Computed values

Crystal, Space group, Functional, Volume [Å^3/atom]
BiLa3, "Pm-3m, No. 221", r²SCAN+rVV10, 31.9